Simulation summary

* barium orthophosphate (Ba3(PO4)2) [R-3m]: r²SCAN density 5.22 g/cm³, energy above competing phases -144 meV/atom, cohesive energy 5.89 eV/atom [experiment: density = 5.25 g/cm³]
* Nowotny–Juza LiCdP: r²SCAN density 4.42 g/cm³, energy above competing phases -83 meV/atom, cohesive energy 2.58 eV/atom
* Fe2CoB2 [P4/mbm]: r²SCAN density 7.36 g/cm³, energy above competing phases 27 meV/atom, cohesive energy 5.52 eV/atom, states at Fermi level 0.51 per eV per atom
* LaI4 [P-1]: rev-vdW-DF2 density 5.08 g/cm³, energy above competing phases 31 meV/atom
* CoNb3S6 [P6322]: r²SCAN density 5.04 g/cm³, energy above competing phases -14 meV/atom, cohesive energy 5.38 eV/atom, states at Fermi level 0.37 per eV per atom [experiment: density = 5.14 g/cm³ (X-ray)]
* ordered In0.5Al0.5N [Pna21]: r²SCAN density 5.54 g/cm³, energy above competing phases 14 meV/atom, cohesive energy 4.74 eV/atom
* AgCd2AlS4 [Pmn21]: r²SCAN+rVV10 density 4.40 g/cm³, energy above competing phases -2 meV/atom, cohesive energy 3.58 eV/atom
* Li2InBi [Fm-3m]: r²SCAN+rVV10 density 6.46 g/cm³, energy above competing phases 33 meV/atom, cohesive energy 2.50 eV/atom, states at Fermi level 0.05 per eV per atom